First-principles data

Crystal  Space group  System  Theory  Remark  Substitution energy [eV]
rhombohedral AlAsCdSe  R3m, #160  tin atom occupying an aluminum lattice site, 1 of 7 replaced  vdW-DF-cx  doubtful: it includes the strain energy of another functional's geometry  1.7
Heusler NbCo2Al  Fm-3m  V substituting for Nb, 1 in 8  DFT (PBEsol)  -  0.2
2Ha-tantalum diselenide  -  antimony atom occupying a selenium lattice site, 1 of 16 replaced  r2SCAN+D3(BJ)  doubtful: the cells may differ in a second way, such as a distortion that only some of them made, so their differences needn't come from the stated change  2.3
tetragonal InPt6W  P4/mmm, #123  tin atom occupying an indium lattice site, 1 of 4 replaced  r2SCAN+SOC  doubtful: it includes the strain energy of another functional's geometry  0.7